DFT results

[DFT-PBEsol] Cs2NiO2 (space group I4/mmm), constrained to the Rb2NiO2 lattice: magnetization M = 0.40 μB per atom
[DFT-PBE] Co2Cu (space group I4/mcm), at a pressure of 9 GPa: magnetization M = 1.11 μB per atom
[LDA+U] Ba2FeTaO6 (space group P4/mmm), +4.5% shear strain between [001] and [110]: magnetization M = 0.49 μB per atom
[DFT-PBE] YMn6Al6 (space group Immm): magnetization M = 0.00 μB per atom
[DFT-PBE] RhCo (space group Imma): magnetization M = 1.11 μB per atom
[DFT-PBE] Mn3IrN (space group P-4m2), uniaxial strain ∥ [100]: -2.4%: magnetization M = 0.00 μB per atom
[PW91] Fe2RuPd2Ni3 (space group Pmm2), ε_biax = +1.5% in the (010) plane: magnetization M = 1.23 μB per atom
[DFT-r2SCAN] B2 FeCo: magnetization M = 2.41 μB per atom; vs measured: saturation moment per atom 2.35 μB (CsCl type (B2), atomically ordered)
[LDA (VWN)] FePtPdNi (space group Pmmm): magnetization M = 1.15 μB per atom
[PBEsol+U] YTiSi (space group P4/nmm): magnetization M = 0.00 μB per atom
[HSE03] Li4CuCoO4 (space group P2/m): magnetization M = 0.20 μB per atom
[DFT-PBE] Sc2MnO3S (space group P-6m2): magnetization M = 0.68 μB per atom
[DFT-PBE] CuMnSe2 (space group P3m1): magnetization M = 1.05 μB per atom
[LAK] iron monoantimonide (FeSb) (space group P6_3/mmc), FM spin arrangement: magnetization M = 1.03 μB per atom
[DFT-PBE] Ba4FeNiO8 (space group Pc): magnetization M = 0.43 μB per atom
[optB88-vdW] antiperovskite Mn3AlN: magnetization M = 0.53 μB per atom